Simulation summary

Ti3B3N (Cmcm); r2SCAN; density: 4.79 g/cm³; energy above competing phases: 20 meV/atom; cohesive energy: 6.64 eV/atom; states at Fermi level: 0.28 per eV per atom
Bi2Sn3Te6 (R-3m); r²SCAN+rVV10; density: 6.97 g/cm³; energy above competing phases: 0 meV/atom; cohesive energy: 3.02 eV/atom
SrO2 (Immm); r2SCAN; density: 4.35 g/cm³; energy above competing phases: 23 meV/atom; cohesive energy: 4.55 eV/atom [experimental value: SrO2 (I4/mmm): density = 4.78 g/cm³]
Cd8Zn8OSe8S7 (P1), NSP calculation; r2SCAN; density: 5.12 g/cm³; cohesive energy: 2.78 eV/atom
Ba2SrTeO6 (Fm-3m); r2SCAN; density: 6.11 g/cm³; energy above competing phases: 8 meV/atom; cohesive energy: 5.07 eV/atom
Pb23HgO24 (Amm2); r²SCAN+rVV10; density: 9.37 g/cm³; energy above competing phases: 19 meV/atom; cohesive energy: 4.14 eV/atom
orthorhombic Sr2Si (Pnma); r2SCAN; density: 3.37 g/cm³; energy above competing phases: -35 meV/atom; cohesive energy: 3.22 eV/atom
YZn3Ga (I4mm); r2SCAN; density: 6.63 g/cm³; energy above competing phases: 6 meV/atom; cohesive energy: 2.74 eV/atom; states at Fermi level: 0.33 per eV per atom